Calculated properties

CCSD(T)//ωB97X-D3(BJ) gives the gas-phase ion-pair formation e⁻ + ScPhCl2 → ScCl2⁺ + Ph⁻ + e⁻ (remark: not checked against measurements) a thermochemical threshold energy at 0 K of 9.70 eV.

DFT-r2SCAN predicts that a Ga atom (bonded to 4 O; to 5 O without the defect; 3.98 Å from the defect) at an O vacancy with one H 3.0 Å away (charge +1; as H on metal; the missing O was bonded to 2 In and 2 Ga; the metals nearest to the vacant site are In at 2.2 Å, Ga at 2.4 Å, Ga at 2.4 Å, In at 2.8 Å and Ga at 3.4 Å) in amorphous In-Ga oxide (In:Ga = 1:1) (remark: not checked against measurements; a learned potential made the glass; without the cell's charged background, about 0.2 eV higher per unit of positive charge; with the core hole its sign may differ) has an initial-state Ga 1s binding-energy shift (relative to its element's mean in the defect-free film) of 0.32 eV and an initial-state Ga 1s binding-energy shift (relative to the same atom without the defect) of 0.18 eV.

PBE0-D3(BJ)/SMD//B3LYP-D4 with no outer waters and a literature proton hydration energy predicts that the solution equilibrium [Ba(C₂H₇O₇P₂)(H₂O)₆]^+ + H₂O <=> [Ba(C₂H₆O₇P₂)(H₂O)₇] + H^+ (water as solvent) (ligand, in any protonation state: 1-hydroxyethane-1,1-diphosphonate) (remark: the same calculation in ωB97M-V/SMD missed its lab check; the method's mean absolute error on like measurements is 4.1 log units) has a pKa at 25 °C of 4.3.

DFT-r2SCAN predicts that vacancy-mediated silicon diffusion in Al₃Ni₂ (space group P3̄m1, trigonal) (on the Ni sublattice, in a pair with one Ni vacancy) has a magnetic moment of Si (at the transition state) of 0 μB, a relaxation volume (at the transition state) of 6.6 Å³, a shortest Si-Al distance (at the transition state) of 2.50 Å and a shortest Si-Ni distance (at the transition state) of 2.53 Å.

DFT-r2SCAN gives an O atom (bonded to 1 In and 2 Ga at 1.82 to 2.22 Å) in amorphous indium gallium zinc oxide with an atomic ratio of In:Ga:Zn = 1:4:1 (undefected host, quenched structure no. 7) (remark: such values missed their lab check; a learned potential made the glass; the sign means little, as η is near 1) a quadrupole coupling C_Q of ¹⁷O of 4.51 MHz and a field-gradient asymmetry η of 0.96.

rev-vdW-DF2 predicts that Al/Co-terminated CoAl(110) with one outermost Al atom replaced by Ir (remark: this method missed its lab check on pure metals) has a substitution energy (Ir taken from solid Ir, Al returned to solid Al) of 1.72 eV and a segregation energy (from the like site 4.1 Å deep, negative if this site is favored) of -0.57 eV.

rev-vdW-DF2 gives the band of the O-H stretch of weakly hydrogen-bonded OH bonded to Si (one mode per cell) at the reacting site before the step O-H* + (O)2Hf(C5H5)(NMe2)* → (O)3Hf(C5H5)* + HNMe2 (earlier: HfCp(NMe2)3 binds at O-H and loses NMe2 as HNMe2, then the grafted group loses NMe2 as HNMe2 to another O-H) on amorphous SiO₂ surface carrying 4.1 × 10¹⁴ OH/cm² (cell area 1.5 nm²) (remark: such values missed their lab check in r2SCAN+rVV10; one small patch, and a learned potential made the glass) a harmonic wavenumber of 3626 cm-1.

DFT-PBEsol gives Ru (space group P6₃/mmc, hexagonal) ([21̄1̄3] tensile deformation with full transverse and shear relaxation) (remark: past the first instability in r2SCAN) a true tensile stress (at 15% tensile strain) of 27.0 GPa.

r2SCAN+rVV10 gives the etch step SF4(g) → F (on 2 In) + SF3 (on 1 O) (SF4 breaking its S-F bond) on bixbyite-structured In₂O₃ (111) surface without adsorbates (1.78 nm² surface cell) a zero-point correction to the adsorption energy before reaction of 0.01 eV and a zero-point correction to the reaction energy (from the separated reactants to the product) of 0.01 eV.

binary-encounter-Bethe (BEB) theory on G0W0 levels//ωB97X-D3(BJ) predicts that gaseous SnH2(OMe)2 (name: dihydridodimethoxotin) (remark: this method missed its lab check) has a peak total electron-impact ionization cross section of 14.3 Å².

r2SCAN+rVV10//rev-vdW-DF2 predicts that the reaction HCO* → CO* + H* on Si-terminated HfSi(210) (axes b < c < a) (remark: not checked against measurements) has a reaction energy (each species adsorbed separately) of 0.24 eV.

LC-ωPBE-D3(BJ)/SMD//B3LYP-D4 gives the wet-etch step in which aqueous HF₂⁻ breaks the In-N bond of the InN cluster model InF₂(H₂O)-NHIn(OH)₂(H₂O) (3 addl. explicit H2O, 1 M etchant, alt. path (not lowest found), ligand association at the metal first) (remark: this method missed its lab check; the metal has fewer neighbors than in many solids, so may react far more easily than its film; the metal may hold too few waters; ωB97M-V's barriers on metals are below measured ones; forms with a further bridge, which can be much lower, were left out) a Gibbs energy barrier at 25 °C (largest rise from the reactants or any minimum reached first) of 76.9 kJ/mol.

r2SCAN+rVV10 gives rock-salt AlN doped with 8.33 at.% Fe (cation basis) (fully relaxed, single Al₄₄Fe₄N₄₈ SQS) (remark: not checked against measurements; an electronic state is unsure) a lattice constant a of 4.056 Å.

rev-vdW-DF2 predicts that the reaction NiCp(NO)* → Ni(cyclo[CCHCHCHCH])(NO)* + H* on Ni-terminated δ-Ni2Si(100) (axes b < a < c) precovered with 4.8 I per nm² (surface cell area 1.05 nm²) (remark: this method missed its lab check on clean surfaces' barriers) has an activation barrier from the adsorbed reactant of 1.34 eV and an energy of the transition state relative to the gas-phase reactant of -0.08 eV.

DFT-r2SCAN gives a free-standing 0.61 nm diameter [010] nanowire of Ru₂Si (space group Pnma, orthorhombic) (9 atoms per unit cell, composition Ru₆Si₃) (remark: this method missed its lab check on elements' work functions; magnetic here, unlike the bulk, perhaps spuriously) a work function of 4.22 eV.

DFT-HSE06 predicts that a Sn_C-N_C pair in C (space group Fd3̄m, cubic) (charge 0, spin 1/2, about Cs symmetry, nucleus: C with 4 C at 1.49 to 1.56 Å, 1.49 Å from the atom with the most spin, mean of 2 alike) has a principal ¹³C hyperfine value (smallest in size) of -23.2 MHz, a principal ¹³C hyperfine value (middle in size) of -26.2 MHz, a principal ¹³C hyperfine value (largest in size) of -27.2 MHz and a core-polarization part of the isotropic ¹³C hyperfine coupling of 2.86 MHz.

DFT-r2SCAN gives an O atom (bonded to 2 In and 3 Zn at 1.95 to 2.64 Å) in amorphous oxide of In and Zn in the atomic ratio 2:1 (undefected host, quenched structure no. 4) (remark: such values missed their lab check; a learned potential made the glass) a quadrupole coupling C_Q of ¹⁷O of 1.84 MHz and a field-gradient asymmetry η of 0.80.

r2SCAN + one-dimensional multiphonon theory with HSE06 coupling gives a Ni_La center in hexagonal La₂O₃ (M_tot = 3 μ_B at q = 0, M_tot = 2 μ_B at q = -1) (remark: the carrier changes its orbital on the way; from an extrapolated curve; such values missed their lab check badly, and real capture can be far faster) a direct multiphonon capture cross-section at 300 K (electron capture at charge 0) of 1.3e-22 cm².

ωB97M-V/SMD//B3LYP-D4 gives the third transition state in the aqueous cleavage of the Si-Si bond of SiF3-Si(SiH3)2GeH3 (a cluster model of SiGe) by OH⁻ (3 further explicit waters, etchant at 1 mol/L, associative path; at this point: Si-Si breaks) a Si-Si Wiberg bond order (bond to the leaving group) of 0.15, an intrinsic atomic orbital charge on the central Si of 1.97 e and an intrinsic atomic orbital charge on the leaving Si of -0.43 e.

rev-vdW-DF2 gives SiH₂I on Si-terminated NiSi₂(111) with 7.8 preadsorbed CO per nm² (surface cell area 1.15 nm²) (remark: the layer has a lower arrangement that the search missed; the layer is metastable) a net Bader charge on the adsorbate of 0.08 e, a work function change on adsorption of 0.03 eV and a highest harmonic wavenumber of the adsorbate of 2175 cm-1.

HSE06 on r2SCAN geometries gives a Zn atom (bonded to 3 O; to 4 O without the defect; 2.86 Å from the defect) at interstitial H (charge -1; as H on metal; nearest metals In at 1.8 Å, In at 2.7 Å, Zn at 2.8 Å, Zn at 2.9 Å and Zn at 3.5 Å) in amorphous indium gallium zinc oxide with an atomic ratio of In:Ga:Zn = 2:1:1 (remark: such values missed their lab check; a learned potential made the glass; usually not the lowest form at this charge; the sign means little, as η is near 1) a quadrupole coupling C_Q of ⁶⁷Zn of -49.9 MHz.

DFT-r2SCAN predicts that a free-standing 1.78 nm thick (110) film of ZrN (space group Fm-3m) (11 atomic layers, 300 K, current along [001]) (remark: not checked against measurements; magnetic here, unlike the bulk, perhaps spuriously) has a ballistic conductance per width of 20.0 G₀/nm, a ballistic conductance per cross-sectional area of 0.869 ×10¹⁵ S/m², a ratio to the bulk's ballistic conductance per area of 0.828, a ratio to the bulk's conductivity (at the same constant relaxation time) of 0.695 and a share of the ballistic conductance in the majority spin channel of 51 %.

r2SCAN+rVV10 predicts that the Nb(110) surface carrying 26.1 adsorbed oxygen atoms per nm², with no termination before adsorption (0.92 nm² surface cell) (remark: a rebuilt layer, which a real surface needn't reach) has a mean Bader charge before the modification (surface Nb bonded to 3 O of the added atoms) of 0.10 e, a mean Bader charge after the modification (surface Nb bonded to 3 O of the added atoms) of 0.70 e, a mean length of the intact back bonds to Nb before the modification (surface Nb bonded to 3 O of the added atoms) of 2.838 Å and a mean length of the intact back bonds to Nb after the modification (surface Nb bonded to 3 O of the added atoms) of 2.990 Å.

HSE06 on r2SCAN+rVV10 geometries predicts that wurtzite ZnO with 16.7% Na and 16.7% In on the cation sublattice (stress-free, single Zn₃₂Na₈In₈O₄₈ special quasirandom structure, lowest-barrier path found without constraints for polarization reversal in 48 formula units) (remark: not checked against measurements) has a switching barrier of 43.2 meV per formula unit.

PBEsol on r2SCAN geometries predicts that a Cd_Si center in NiSi (space group Pnma, orthorhombic) (remark: not checked against measurements) has a solution energy (against bulk Cd and bulk Si) of 1.75 eV.

DFT-r2SCAN gives an In atom (bonded to 4 O; 3.21 Å from the defect) at an O vacancy holding one H (charge -1; as H on metal; the missing O was bonded to 1 In and 2 Ga; nearest metals Ga at 1.6 Å, In at 1.7 Å, Ga at 2.1 Å, In at 3.5 Å and In at 3.6 Å) in amorphous indium gallium zinc oxide with an atomic ratio of In:Ga:Zn = 4:1:1 (remark: not checked against measurements; a learned potential made the glass; it may ionize in a larger cell; metals trap two of the electrons, and in HSE06 such forms are almost never as stable as charge +1; without the cell's charged background, about 0.2 eV higher per unit of positive charge; with the core hole its sign may differ) an initial-state In 1s binding-energy shift (relative to its element's mean in the defect-free film) of 0.38 eV and an initial-state In 1s binding-energy shift (relative to the same atom without the defect) of -0.02 eV.

DD-PBE0 on HSE06 geometries gives a Na_Zn-Cu_Zn pair in ZnO (charge 0, spin 1, about Cs symmetry, nucleus: Cu with 4 O at 1.84 to 1.93 Å, part of the defect and with the most spin) a net spin on the atom (in its Voronoi cell) of 0.989 electrons.

harmonic transition-state theory on optB88-vdW//rev-vdW-DF2 predicts that the surface reaction O₂(ad) → 2 O(ad) on Ir(211) with coadsorbed CH₂CHCH₂ (1.8 nm⁻²) (surface cell area 1.09 nm²) (remark: the same calculation in rev-vdW-DF2 missed its lab check on clean surfaces' barriers; no saddle was found on the path) has a log10 of the forward rate constant in s⁻¹ (200 °C) of 12.9, a log10 of the forward rate constant in s⁻¹ (300 °C) of 13.0, a log10 of the forward rate constant in s⁻¹ (400 °C) of 13.1 and a log10 of the backward rate constant in s⁻¹ (300 °C, per site at unit coverages) of -8.6.

LAK ΔSCF on r2SCAN geometries gives a Zn atom (with a share of the trapped electrons; neighbours O at 1.88 and 2.01 Å; nearest metal Ga at 2.34 Å; 1.53 Å from the defect) at an O vacancy (charge 0; the missing O was bonded to 2 Ga and 1 Zn; nearest metals Zn at 1.5 Å, Ga at 1.9 Å, Ga at 2.4 Å, Ga at 2.9 Å and Zn at 3.2 Å) in amorphous oxide of Ga and Zn in the atomic ratio 1:2 (remark: not checked against measurements; a learned potential made the glass; includes a lasting rearrangement of the glass) a core-level Zn 2p binding-energy shift (relative to its element's mean in the defect-free film) of 0.18 eV.

r2SCAN on HSE06 geometries predicts that a V_O-Ti_Hf pair in hafnon (HfSiO₄) (charge -1, spin 1/2, about Cs symmetry, nucleus: O with 1 Si at 1.64 Å, 1 Hf at 2.09 Å and 1 Ti at 2.21 Å, 2.21 Å from the atom with the most spin) has a net spin on the atom (in its Voronoi cell) of 0.000 electrons.

DFT-r2SCAN gives an O atom (of a hydroxyl; neighbours In at 2.24 Å (which has 6 O), In at 2.40 Å (6 O), In at 2.47 Å (6 O); H at 0.977 Å; 0.98 Å from the defect) at interstitial H (charge +1; as a hydroxyl; nearest metals In at 2.4 Å, In at 2.6 Å, In at 2.6 Å, In at 2.8 Å and In at 2.9 Å) in amorphous oxide of In and Ga in the atomic ratio 3:1 (remark: such values missed their lab check; a learned potential made the glass) a quadrupole coupling C_Q of ¹⁷O of -5.94 MHz and a field-gradient asymmetry η of 0.76.

DFT-PBEsol gives the band of the S-H stretch of weakly hydrogen-bonded SH bonded to Ge (mixed with the S-H stretch of SH bonded to Ge; one mode per cell) at the reacting site before the step S-H* + Hf(NMe2)4 → S-Hf(NMe2)3* + HNMe2 on (SH + H)/Ge(100)-(2×1) with one pair on every dimer and all pairs oriented alike along the row (cell area 1.3 nm²) (remark: not checked against measurements) an infrared intensity (per cell, field normal to the surface) of 0.4 km/mol.